Calculated properties

Crystal & Symmetry & Method & Result \\
\hline
CsNbSBr4 & C2 & r²SCAN+rVV10 & electron effective mass m$_{n}$* (density of states) 2.3 m_0; conduction-band effective DOS at 300 K 8.9e+19 cm⁻³; gap to the next-higher conduction band 0.70 eV; effective hole mass 2.7 m_0; hole density-of-states effective mass 7.1 m_0; effective density of states in the valence band at 300 K 4.8e+20 cm⁻³ \\
NaBaEuSi3O9 & P212121 & DFT (r2SCAN) & electron effective mass m$_{n}$* (density of states) 20 m_0; conduction-band effective DOS at 300 K 2.3e+21 cm⁻³; E(next same-spin CB) − E(lowest CB) 0.00 eV; exchange splitting between the conduction band minima of the two spin channels 3.78 eV; effective hole mass 36 m_0; hole density-of-states effective mass 11 m_0 \\
Al$_{2}$TeS$_{4}$ & I4/m & DFT (r2SCAN) & electron effective mass m$_{n}$* (density of states) 3.2 m_0; conduction-band effective DOS at 300 K 1.4e+20 cm⁻³; gap to the next-higher conduction band 0.00 eV; effective hole mass 1.1 m_0; hole density-of-states effective mass 1.7 m_0; effective density of states in the valence band at 300 K 5.4e+19 cm⁻³ \\
CrN$_{4}$H$_{12}$ICl$_{2}$ & C2/m & r²SCAN+U+rVV10 & electron effective mass m$_{n}$* (density of states) 9.6 m_0; conduction-band effective DOS at 300 K 7.5e+20 cm⁻³; E(next same-spin CB) − E(lowest CB) 0.52 eV; effective hole mass 16 m_0; hole density-of-states effective mass 11 m_0; effective density of states in the valence band at 300 K 8.8e+20 cm⁻³ \\
AlTlP$_{2}$S$_{7}$ & C2 & DFT (r2SCAN) & electron effective mass m$_{n}$* (density of states) 0.97 m_0; conduction-band effective DOS at 300 K 2.4e+19 cm⁻³; gap to the next-higher conduction band 0.38 eV; effective hole mass 1.7 m_0; hole density-of-states effective mass 2.2 m_0; effective density of states in the valence band at 300 K 8.1e+19 cm⁻³ \\
Co$_{2}$AgCs$_{3}$Br$_{8}$ & P$\bar{3}$m1 & r²SCAN+U+rVV10 & electron effective mass m$_{n}$* (density of states) 3.7 m_0; conduction-band effective DOS at 300 K 1.8e+20 cm⁻³; E(next same-spin CB) − E(lowest CB) 0.11 eV; effective hole mass 2.1 m_0; hole density-of-states effective mass 3.8 m_0; effective density of states in the valence band at 300 K 1.9e+20 cm⁻³ \\
SnBeK$_{2}$Cl$_{6}$ & R3 & r²SCAN+rVV10 & electron effective mass m$_{n}$* (density of states) 3.2 m_0; conduction-band effective DOS at 300 K 1.4e+20 cm⁻³; gap to the next-higher conduction band 0.22 eV; effective hole mass 7.6 m_0; hole density-of-states effective mass 14 m_0; effective density of states in the valence band at 300 K 1.2e+21 cm⁻³ \\
Ag2GeF7 & C2/c & DFT (r2SCAN) & electron effective mass m$_{n}$* (density of states) 19 m_0; conduction-band effective DOS at 300 K 2.1e+21 cm⁻³; E(next same-spin CB) − E(lowest CB) 2.94 eV; effective hole mass 38 m_0; hole density-of-states effective mass 14 m_0; effective density of states in the valence band at 300 K 1.3e+21 cm⁻³ \\
CdLi$_{2}$GeCl$_{6}$ & R3 & DFT (r2SCAN) & electron effective mass m$_{n}$* (density of states) 2.5 m_0; conduction-band effective DOS at 300 K 1e+20 cm⁻³; gap to the next-higher conduction band 0.96 eV; effective hole mass 3.2 m_0; hole density-of-states effective mass 9.0 m_0; effective density of states in the valence band at 300 K 6.8e+20 cm⁻³ \\
bismuth titanate & C2/m & DFT (r2SCAN) & electron effective mass m$_{n}$* (density of states) 1.1 m_0; conduction-band effective DOS at 300 K 2.9e+19 cm⁻³; gap to the next-higher conduction band 0.08 eV; effective hole mass 1.6 m_0; hole density-of-states effective mass 2.0 m_0; effective density of states in the valence band at 300 K 6.9e+19 cm⁻³ \\
Ac$_{2}$ErHoO$_{6}$ & P2$_{1}$/c & DFT (r2SCAN) & electron effective mass m$_{n}$* (density of states) 0.36 m_0; conduction-band effective DOS at 300 K 5.3e+18 cm⁻³; gap to the next-higher conduction band 0.28 eV; effective hole mass 3.3 m_0; hole density-of-states effective mass 6.9 m_0; effective density of states in the valence band at 300 K 4.6e+20 cm⁻³ \\
NiMg$_{30}$BiO$_{32}$ & Pmmm & r²SCAN+U & electron effective mass m$_{n}$* (density of states) 0.52 m_0; conduction-band effective DOS at 300 K 9.5e+18 cm⁻³; E(next same-spin CB) − E(lowest CB) 0.55 eV; exchange splitting between the conduction band minima of the two spin channels 0.01 eV; hole density-of-states effective mass 9.3 m_0; effective density of states in the valence band at 300 K 7.1e+20 cm⁻³ \\